DFT results

MACE-MPA-0 (machine-learned potential) run on monoclinic CrHfZr4N6 (space group C2/m) finished: ΔH_f = -1.31 eV per atom
SCAN run on Pd6Cu2B (space group Fm-3m) (remark: doubtful: it includes the strain energy of another functional's geometry) finished: ΔH_f = -0.17 eV per atom
LDA run on orthorhombic AlGa3PAs3 (space group Pmm2) (remark: doubtful: it includes the strain energy of another functional's geometry) finished: ΔH_f = -0.37 eV per atom
PET-OMAD-S (machine-learned potential) run on InPbBi (space group Cm) finished: ΔH_f = 0.03 eV per atom
HSE06 run on triclinic HgCd3SeS3 (space group P1) finished: ΔH_f = -0.62 eV per atom
TM run on hexagonal Fe6PtCo (space group P-6m2) (remark: not the ground state; doubtful: it includes the strain energy of another functional's geometry) finished: ΔH_f = 0.09 eV per atom
HSE06 run on monoclinic C5FeSe5 (space group C2/c) (remark: doubtful: it includes the strain energy of another functional's geometry) finished: ΔH_f = 1.14 eV per atom
rVV10 run on Li2HgSiSe3Te (space group Cc) (remark: doubtful: it includes the strain energy of another functional's geometry) finished: ΔH_f = -0.60 eV per atom
vdW-DF run on CsMg2Sn2As3 (space group Pmmm) (remark: doubtful: it includes the strain energy of another functional's geometry) finished: ΔH_f = -0.35 eV per atom
HSE06 run on triclinic SnC2N2Se2 (space group P-1) (remark: doubtful: it includes the strain energy of another functional's geometry) finished: ΔH_f = 0.28 eV per atom
r2SCAN run on YBO3 (space group R-3c) finished: ΔH_f = -3.39 eV per atom
rVV10 run on tetragonal Al2Ir2FeMnZr2 (space group P-4m2) finished: ΔH_f = -0.61 eV per atom
SevenNet-l3i5 (machine-learned potential) run on tetragonal Pt4CoFe3 (space group P4/mmm) finished: ΔH_f = -0.14 eV per atom
MS2 run on HfZrTi2O8 (space group Pm) (remark: doubtful: it includes the strain energy of another functional's geometry) finished: ΔH_f = -3.36 eV per atom
HSE06 run on orthorhombic FeMgLiO3 (space group Imm2) (remark: doubtful: it includes the strain energy of another functional's geometry) finished: ΔH_f = -2.24 eV per atom
LDA run on orthorhombic Ru2MgP (space group Cmcm) (remark: doubtful: it includes the strain energy of another functional's geometry) finished: ΔH_f = -0.46 eV per atom
PBEsol run on monoclinic CuAlSSe (space group C2/m) finished: ΔH_f = -0.62 eV per atom
PBEsol run on tetragonal In3AgAs2Te2 (space group P-4m2) finished: ΔH_f = -0.20 eV per atom
HSE06 run on tetragonal Re3Ge (space group I4/mmm) (remark: doubtful: it includes the strain energy of another functional's geometry) finished: ΔH_f = 0.40 eV per atom
HSE06 run on monoclinic GaZnAgS3 (space group Cm) finished: ΔH_f = -0.71 eV per atom
HSE06 run on Na2CdSnCl6 (space group R3) (remark: doubtful: it includes the strain energy of another functional's geometry) finished: ΔH_f = -1.41 eV per atom
PET-MAD-S 1.6 (machine-learned potential) run on cubic TlPd7 (space group Fm-3m) finished: ΔH_f = -0.10 eV per atom
BEEF-vdW run on tetragonal RuTi2Ge2 (space group P4/mbm) finished: ΔH_f = -0.54 eV per atom
r2SCAN run on monoclinic Ta2FeTeS5 (space group Cm) (remark: doubtful: it includes the strain energy of another functional's geometry) finished: ΔH_f = -0.84 eV per atom
vdW-DF-cx run on monoclinic Ti2Hf3S5Se5 (space group Cm) (remark: doubtful: it includes the strain energy of another functional's geometry) finished: ΔH_f = -1.54 eV per atom
rev-vdW-DF2 run on rhombohedral Pt2Co7Y3 (space group R-3m) (remark: doubtful: it includes the strain energy of another functional's geometry) finished: ΔH_f = -0.34 eV per atom
MS-PBEl run on hexagonal TiGdO3 (space group P63/mmc) (remark: doubtful: it includes the strain energy of another functional's geometry) finished: ΔH_f = -3.08 eV per atom
HSE06 run on monoclinic In2TlNaCl4 (space group P2/m) (remark: doubtful: it includes the strain energy of another functional's geometry) finished: ΔH_f = -1.11 eV per atom
rMS-RPBEl run on hexagonal Pd3CaSi2 (space group P6/mmm) finished: ΔH_f = -0.76 eV per atom
RPA@r²SCAN run on La2RuFeSi4 (space group Amm2) finished: ΔH_f = -0.68 eV per atom
optB88-vdW run on trigonal Hf4Se7Te (space group P3m1) (remark: doubtful: it includes the strain energy of another functional's geometry) finished: ΔH_f = -1.36 eV per atom
r2SCAN run on tetragonal Al3InRh4 (space group P4/mmm) finished: ΔH_f = -0.95 eV per atom